DFT results

[Boltzmann equation in r²SCAN] ZnSiN2 (I-42d), temperature: 300: average lattice thermal conductivity at 300 K (r2SCAN) = 53.9 W/m·K, smallest principal value of the lattice thermal conductivity tensor at 300 K from the Boltzmann transport equation with r²SCAN = 52.04 W/m·K, r2SCAN Boltzmann-transport lattice thermal conductivity anisotropy (highest/lowest direction) at 300 K = 1.11, mean relative spectral width of the phonon modes at 300 K from Boltzmann transport theory at the r²SCAN level = 0.71 %, off-diagonal share of the lattice thermal conductivity at 300 K from r2SCAN Boltzmann transport = 0.34 %